First-principles data

r²SCAN gives Zn in solid solution in NiSi (Pnma, #62) (rich limits set by the pure elements or spontaneous vacancies, ignoring other compounds) (remark: not checked against measurements) an equilibrium activation energy of diffusion as an interstitial, from its most stable site (Ni-rich) of 4.19 eV and an equilibrium activation energy of diffusion as an interstitial, from its most stable site (Si-rich) of 3.24 eV.
r²SCAN gives an O atom (neighbours Ga at 1.86 Å (which has 4 O), Ga at 1.86 Å (3 O), In at 2.11 Å (5 O); 2.97 Å from the defect) at interstitial H (charge -1; as H on metal; nearest metals Ga at 1.5 Å and In at 3.3 Å) in low-density non-crystalline InGaZnO4 (mass density 4.75 g/cm³) (remark: not checked against measurements; a learned potential made the glass; usually not the lowest form at this charge; without the cell's charged background, about 0.2 eV higher per unit of positive charge; with the core hole its sign may differ) an initial-state O 1s binding-energy shift (relative to its element's mean in the defect-free film) of -0.12 eV and an initial-state O 1s binding-energy shift (relative to the same atom without the defect) of -0.54 eV.